{"compound": "NaBaInP₂", "space_group": "Cmc2₁, No. 36", "method": "DFT-PBE", "calculated energy gap [eV]": 0.68}
{"compound": "Gd₆Ni₂Sn", "space_group": "Immm, No. 71", "method": "DFT-r2SCAN", "calculated energy gap [eV]": 0.00}
{"compound": "Li₂SrTiO₄", "space_group": "I4̄2m, No. 121", "method": "DFT-HSE06", "calculated energy gap [eV]": 6.48}
{"compound": "melanothallite (Cu₂OCl₂)", "method": "DFT-HSE06", "calculated energy gap [eV]": 3.18}
{"compound": "LuRhSe3", "space_group": "Pnma", "method": "DFT-r2SCAN", "calculated energy gap [eV]": 0.53}
{"compound": "CuPF₆", "space_group": "R3̄, No. 148", "method": "DFT-HSE06", "calculated energy gap [eV]": 3.82}
{"compound": "Rb₂WO₄", "space_group": "C2/m, No. 12", "method": "DFT-HSE06", "calculated energy gap [eV]": 6.17}
{"compound": "AgPbSF", "space_group": "P4bm", "method": "DFT-HSE06", "calculated energy gap [eV]": 2.42}
{"compound": "Pb(OH)I", "space_group": "P3m1", "method": "DFT-HSE06", "calculated energy gap [eV]": 3.53}
{"compound": "U3BN3", "space_group": "P2/m", "method": "DFT-r2SCAN", "calculated energy gap [eV]": 0.00}
{"compound": "cubic K₃Sb", "method": "DFT-PBE", "calculated energy gap [eV]": 0.67, "experiment": "band gap = 1.4 eV (cubic, p-type photocathode)"}
{"compound": "Hg2GeSiO6", "space_group": "Pmn21", "method": "DFT-HSE06", "calculated energy gap [eV]": 3.85}
{"compound": "Y₃Tl₂", "space_group": "P4/mbm, No. 127", "method": "DFT-r2SCAN", "calculated energy gap [eV]": 0.00}
{"compound": "K₂CuNbS₄", "space_group": "Fddd, No. 70", "method": "DFT-HSE06", "calculated energy gap [eV]": 2.99}
{"compound": "KScSe₂", "space_group": "R3̄m, No. 166", "method": "DD-r²SCANH with spin-orbit coupling", "calculated energy gap [eV]": 2.59}
{"compound": "molybdomenite (PbSeO₃)", "method": "DD-r²SCANH with spin-orbit coupling", "calculated energy gap [eV]": 4.72, "experiment": "band gap = 3.17 eV"}
{"compound": "Cs₂TaCl₆", "space_group": "Fm3̄m, No. 225", "method": "rev-vdW-DF2", "calculated energy gap [eV]": 0.00}
{"compound": "CaLa₂NiO₆", "space_group": "Cmc2₁, No. 36", "method": "r²SCAN+U", "calculated energy gap [eV]": 0.00}
{"compound": "Rb₅AgO₂(CO₃)", "space_group": "Pmm2, No. 25", "method": "DFT-r2SCAN", "calculated energy gap [eV]": 1.49}
{"compound": "AlHSe", "space_group": "P2₁/c, No. 14", "method": "r²SCAN+rVV10", "calculated energy gap [eV]": 3.15}
{"compound": "BeH(BH4)", "space_group": "I212121", "method": "DFT-HSE06", "calculated energy gap [eV]": 6.89}
{"compound": "Pd₃Sb", "space_group": "I4̄, No. 82", "method": "DFT-r2SCAN", "calculated energy gap [eV]": 0.00}
{"compound": "Ti₃PO₂", "space_group": "P3̄m1, No. 164", "method": "DFT-r2SCAN", "calculated energy gap [eV]": 0.00}
{"compound": "Mg₂GeTeBr₄", "space_group": "P3̄m1, No. 164", "method": "DFT-HSE06", "calculated energy gap [eV]": 0.48}
{"compound": "LiMgGaH6", "space_group": "P42nm", "method": "DFT-HSE06", "calculated energy gap [eV]": 2.74}
{"compound": "LiHgVO₄", "space_group": "Ima2, No. 46", "method": "DFT-r2SCAN", "calculated energy gap [eV]": 2.33}
{"compound": "HoHSe", "space_group": "P6̄m2, No. 187", "method": "DFT-HSE06", "remark": "4f levels left out", "calculated energy gap [eV]": 2.29}
{"compound": "pseudo-orthorhombic CaAl₂Si₂O₈", "method": "DD-r²SCANH", "calculated energy gap [eV]": 8.98}
{"compound": "AgMnSbBr6", "space_group": "Pnn2", "method": "r²SCAN+U", "calculated energy gap [eV]": 2.31}
{"compound": "CsIF", "space_group": "I4/mmm, No. 139", "method": "DFT-HSE06", "calculated energy gap [eV]": 2.85}
{"compound": "KCoO₂", "space_group": "P4/nmm, No. 129", "method": "r²SCAN+U+rVV10", "calculated energy gap [eV]": 1.87}
{"compound": "Eu₂BrClF₂", "space_group": "P2₁/m, No. 11", "method": "DFT-r2SCAN", "calculated energy gap [eV]": 1.34}